First-principles data

| Crystal | Space group | Case | Theory | Remark | Result |
|---|---|---|---|---|---|
| monoclinic Ca3Ga5 | P2_1/m, monoclinic | neutral interstitial H, 32-atom host supercell | DFT (PBEsol) | - | average DOS within approximately ±0.4 eV of the Fermi level 0.337 states/eV per atom |
| Fe4Pt2Pd2GaSi2Ge | I4mm | - | PBEsol+DMFT | - | largest persistent d-electron local moment in the paramagnet 1.736 Bohr magnetons; max. instantaneous d moment 2.266 Bohr magnetons |
| orthorhombic Ag4Al3 | Immm, orthorhombic | (1 0 0) face, 4.6-Å-thick slab | r2SCAN+SOC | - | electron work function 4.38 eV |
| cubic PtZn3 | Pm-3m, cubic | neutral Zn-on-Pt antisite defect, 32-atom host supercell | r2SCAN meta-GGA | - | average displacement of first-nearest-neighbor atoms away from the defect site 0.002 Å; maximum host-atom displacement Δr_max 0.003 Å |
| monoclinic Ga2AlAsSe3 | Cm, monoclinic | - | DFT (PBEsol) | - | volume 24.0 Å3/atom |
| monoclinic ZrFe5Ga7 | C2, monoclinic | neutral Ga vacancy defect (next to 6 Fe, 7 Ga and 1 Zr), 26-atom host supercell | HISS | - | average DOS within approximately ±0.4 eV of the Fermi level 0.264 states/eV per atom; electron spin polarization in an energy window around E_F -7.02 %; net spin magnetization integrated over the cell 24.65 Bohr magnetons; highest spin magnetic moment among all atomic sites 3.048 Bohr magnetons |
| tetragonal ZrCo4Ge6 | I-42m, tetragonal | (0 0 1) face, 4.3-Å-thick slab | N12 | - | electron work function 4.56 eV |
| Sn3Ge8Si | P3m1 | Ga substituting for Si, 1 in 4 | r2SCAN meta-GGA | - | lattice parameter a 4.139 Å; c lattice constant 20.66 Å; average distance from the impurity site to the 4 nearest atoms 2.483 Å; volume change per atom 0.008 % |
| monoclinic AgNCO | P2_1/m, monoclinic | substitutional Cl on the O site, 1 out of 8 | HSE06+D3(BJ) | doubtful: it includes the strain energy of another functional's geometry | substitutional energy 0.89 eV |
| cubic YCd15Se16 | Im-3m, cubic | - | r2SCAN meta-GGA | - | lattice parameter a 11.41 Å |
| tetragonal Nb5Se4 | I4/m, tetragonal | - | SCAN+rVV10 | - | average DOS within approximately ±0.4 eV of the Fermi level 0.507 states/eV per atom |
| orthorhombic Ca2ScPt4Si3 | C222, orthorhombic | neutral Si vacancy defect (5-fold site), 30-atom host supercell | DFT (PBEsol) | - | average displacement of first-nearest-neighbor atoms away from the defect site -0.003 Å; maximum host-atom displacement Δr_max 0.090 Å |
| monoclinic BaSrLi2Bi2Te6 | Pm, monoclinic | - | WC | doubtful: it includes the strain energy of another functional's geometry | enthalpy of mixing ΔH_mix from the P21/m end members BaLiBiTe3 and SrLiBiTe3 2.489 meV atom⁻¹ |
| orthorhombic Hf3Co2Ni2Si5 | Pmm2, orthorhombic | neutral interstitial H, 24-atom host supercell | HSEsol | - | average DOS within approximately ±0.4 eV of the Fermi level 0.307 states/eV per atom |
| tetragonal Ag2ZnGeTe4 | I-42m, tetragonal | neutral Zn vacancy defect, 32-atom host supercell | DFT-LDA | - | average DOS within approximately ±0.4 eV of the Fermi level 0.408 states/eV per atom |
| monoclinic MgZn7SSe7 | Cm, monoclinic | substitutional Cu on the Zn site (site 5 of 5), doped with 7.14% copper | r2SCAN+rVV10 | doubtful: the moment doesn't fit the electron count, so bands are partly filled on this k-mesh | net spin magnetization integrated over the cell 0.820 Bohr magnetons; highest spin magnetic moment among all atomic sites 0.295 Bohr magnetons |
| trigonal La2Ag2SiSn | P3m1, trigonal | neutral interstitial N, supercell size: 24 atoms, reference: pure elements | TM | doubtful: it includes the strain energy of another functional's geometry | defect formation enthalpy ΔH_f -1.07 eV |
| hexagonal LaZnAsN | P6_3mc, hexagonal | (11-20) face, 8.0-Å-thick slab | GAM | - | electron work function 3.96 eV |
| Y6AsSe5 | C2/m | (010) surface, 18.1 Å film | HSE06 hybrid DFT | - | average DOS within approximately ±0.2 eV of the Fermi level 0.382 states/eV per atom |
| trigonal Hf3ZrSb2As2 | P3m1, trigonal | neutral Sb vacancy defect (next to 6 Hf), 32-atom host supercell | r2SCAN meta-GGA | - | average DOS within approximately ±0.4 eV of the Fermi level 0.380 states/eV per atom |
| tetragonal TaRu5Si4 | P4/mmm, tetragonal | (1 0 1) face, 8.6-Å-thick slab | SG4 | doubtful | average DOS within approximately ±0.2 eV of the Fermi level 0.488 states/eV per atom |
| tetragonal Sn2CdS3 | I4/mmm, tetragonal | - | r2SCAN meta-GGA | - | volume 23.8 Å3/atom |
| rhombohedral Ba3CaSr4Cd8 | R3m, rhombohedral | - | r2SCAN meta-GGA | - | volume 40.6 Å3/atom |
| tetragonal V4Cr5 | I4/mmm, tetragonal | - | HSEsol | - | average DOS within approximately ±0.2 eV of the Fermi level 0.581 states/eV per atom |